{"compound": "Th2Re2Si2C", "space_group": "No. 12", "system": "conduction electrons", "method": "r2SCAN+SOC", "remark": "The undoped crystal's own electrons and holes change the coefficient by 10 μV/K or more up to 10²¹ per cm³ at 300 K, up to 10²¹ at 600 K and up to 10²¹ at 900 K, and the second set's often at heavier doping and lower temperature too. Those values hang on the overlap, and on giving electrons and holes the same relaxation time. r2SCAN can close a real gap. HSE06 gives these bands no gap", "S (600 K, doping 1e+18 cm⁻³) [uV/K]": -9, "S (600 K, doping 1e+19 cm⁻³) [uV/K]": -9, "S (600 K, doping 1e+20 cm⁻³) [uV/K]": -12, "S (600 K, doping 1e+21 cm⁻³) [uV/K]": -32}
{"compound": "BeZnGe2As4", "space_group": "No. 121", "system": "free holes", "method": "HSE06+SOC", "S (600 K, doping 1e+18 cm⁻³) [uV/K]": 284, "S (600 K, doping 1e+19 cm⁻³) [uV/K]": 325, "S (600 K, doping 1e+20 cm⁻³) [uV/K]": 176, "S (600 K, doping 1e+21 cm⁻³) [uV/K]": 69}
{"compound": "β-zirconium(II) iodide", "system": "conduction electrons", "method": "HSE06+SOC", "S (600 K, doping 1e+18 cm⁻³) [uV/K]": -529, "S (600 K, doping 1e+19 cm⁻³) [uV/K]": -518, "S (600 K, doping 1e+20 cm⁻³) [uV/K]": -324, "S (600 K, doping 1e+21 cm⁻³) [uV/K]": -128}
{"compound": "Na2Ca(SO4)2 (sodium calcium sulfate)", "space_group": "No. 15", "system": "free holes", "method": "r2SCAN+SOC", "remark": "The holes are so heavy that they may hop rather than move in bands, which the calculation assumes", "S (600 K, doping 1e+18 cm⁻³) [uV/K]": 816, "S (600 K, doping 1e+19 cm⁻³) [uV/K]": 617, "S (600 K, doping 1e+20 cm⁻³) [uV/K]": 419, "S (600 K, doping 1e+21 cm⁻³) [uV/K]": 220}
{"compound": "BaCu2P2S6", "space_group": "P-1", "system": "holes", "method": "r2SCAN+SOC", "S (600 K, doping 1e+18 cm⁻³) [uV/K]": 740, "S (600 K, doping 1e+19 cm⁻³) [uV/K]": 542, "S (600 K, doping 1e+20 cm⁻³) [uV/K]": 344, "S (600 K, doping 1e+21 cm⁻³) [uV/K]": 150}
{"compound": "SrRh2(SeO3)4", "space_group": "No. 10", "system": "free holes", "method": "HSE06+SOC", "S (600 K, doping 1e+18 cm⁻³) [uV/K]": 744, "S (600 K, doping 1e+19 cm⁻³) [uV/K]": 546, "S (600 K, doping 1e+20 cm⁻³) [uV/K]": 347, "S (600 K, doping 1e+21 cm⁻³) [uV/K]": 147}
{"compound": "Zn2Mo3O8", "space_group": "P63mc", "system": "electrons", "method": "r2SCAN+U+SOC", "remark": "The electrons are so heavy that they may hop rather than move in bands, which the calculation assumes", "S (600 K, doping 1e+18 cm⁻³) [uV/K]": -832, "S (600 K, doping 1e+19 cm⁻³) [uV/K]": -634, "S (600 K, doping 1e+20 cm⁻³) [uV/K]": -435, "S (600 K, doping 1e+21 cm⁻³) [uV/K]": -233}
{"compound": "Sm(OH)2Cl", "space_group": "No. 62", "system": "conduction electrons", "method": "r2SCAN+SOC", "S (600 K, doping 1e+18 cm⁻³) [uV/K]": -589, "S (600 K, doping 1e+19 cm⁻³) [uV/K]": -392, "S (600 K, doping 1e+20 cm⁻³) [uV/K]": -204, "S (600 K, doping 1e+21 cm⁻³) [uV/K]": -67}